Computed values

| crystal | symmetry | case | theory | remark | formation energy [eV per atom] |
|---|---|---|---|---|---|
| LiNbFePb | No. 216 | - | BEEF-vdW | doubtful: it includes the strain energy of another functional's geometry | 0.14 |
| SnSiO4 | No. 119 | - | r²SCAN | - | -2.14 |
| ZrTiPt2Ni2Cd2 | No. 115 | 2:2 superlattice | MACE-MPA-0 (machine-learned potential) | - | -0.47 |
| HfTiW4N2 | P21/m | 2 + 2 superlattice | GGA-PBEsol | - | -0.84 |